First-principles data

CePtIn3 [I4mm] | HSE06 | electronic density of states near the Fermi level (within about 0.4 eV): 0.335 states/eV per atom | spin polarization around the Fermi energy: 0.79 % | largest on-site spin moment: 1.009 Bohr magnetons